Simulation summary

At the r2SCAN level, gallium-site germanium in Mg9InGa2 (P4/mmm, No. 123) (25% Ge doping) shows a mean distance from the doped site to its 12 nearest neighbours of 3.057 Å and a change in volume per atom of -0.367 %.
According to r2SCAN, indium-site gallium (site 2 of 2) in AuAg15In4 (P4/mmm, No. 123) (on 1 of 8 sublattice sites) (remark: doubtful: the cell, or its vacuum, may be too small for this result) has a mean distance from the doped site to its 12 nearest neighbours of 2.915 Å.
At the r2SCAN level, tin-site lead in ζ′-Au5Sn (on 1 of 4 sublattice sites) shows a mean distance from the doped site to its 12 nearest neighbours of 3.038 Å and a change in volume per atom of 1.320 %.
At the r2SCAN level, nickel-site calcium in L12 Ni3Sn (Pm-3m, No. 221) (8.33% Ca doping) shows a mean distance from the doped site to its 12 nearest neighbours of 2.801 Å and a change in volume per atom of 8.466 %.
At the r2SCAN level, bismuth-site tin in LiBi (P4/mmm, No. 123) (on 1 of 16 sublattice sites) shows a mean distance from the doped site to its 12 nearest neighbours of 3.206 Å and a change in volume per atom of -0.525 %.
According to r2SCAN, magnesium-site calcium in Mg3Y3Au2Al (P31m, No. 157) (on 1 of 9 sublattice sites) has a mean distance from the doped site to its 12 nearest neighbours of 3.314 Å and a change in volume per atom of 2.101 %.
According to r2SCAN, strontium-site lutetium in double perovskite Sr2AlTaO6 (on 1 of 8 sublattice sites) (remark: doubtful: the result may have an error that comes from the set-up or the analysis) has a mean distance from the doped site to its 12 nearest neighbours of 2.670 Å.
According to r2SCAN, Zn substituting for In (site 1 of 3) in RhIn6 (P4/mmm) (8.33% Zn) has a mean distance from the doped site to its 12 nearest neighbours of 3.229 Å and a change in volume per atom of -3.651 %.
At the r2SCAN level, strontium-site tantalum in cubic perovskite SrSiO3 (on 1 of 7 sublattice sites) shows a mean distance from the doped site to its 12 nearest neighbours of 2.532 Å and a change in volume per atom of 1.914 %.
According to PBEsol, Gd substituting for Ba (site 2 of 2) in Ba3Zr2TiO9 (P-3m1) (1 in 9) (remark: doubtful: a label or description may not fit the structure that was computed) has a mean distance from the doped site to its 12 nearest neighbours of 2.837 Å.
At the r2SCAN level, indium-site lead in Mg2AuIn (P4/mmm, No. 123) (on 1 of 8 sublattice sites) shows a mean distance from the doped site to its 12 nearest neighbours of 3.236 Å and a change in volume per atom of 0.228 %.
At the r2SCAN level, silver-site lithium in Au4Ag (I4/mmm, No. 139) (on 1 of 5 sublattice sites) shows a mean distance from the doped site to its 12 nearest neighbours of 2.866 Å and a change in volume per atom of -0.804 %.
At the PBEsol level, Sb substituting for Co in L12 TiCo3 (Pm-3m) (1 in 24) (remark: doubtful: the cells may be in different spin or electronic states, so their differences needn't come from the stated change) shows a mean distance from the doped site to its 12 nearest neighbours of 2.620 Å and a change in volume per atom of 1.215 %.
At the r2SCAN level, silver-site platinum in Au6Ag2Zn3 (C2/m, No. 12) (on 1 of 6 sublattice sites) shows a mean distance from the doped site to its 12 nearest neighbours of 2.824 Å and a change in volume per atom of -0.170 %.
According to PBEsol, rubidium-site calcium in Rb2HfF6 (P-3m1, No. 164) (on 1 of 6 sublattice sites) has a mean distance from the doped site to its 12 nearest neighbours of 3.020 Å and a change in volume per atom of -1.908 %.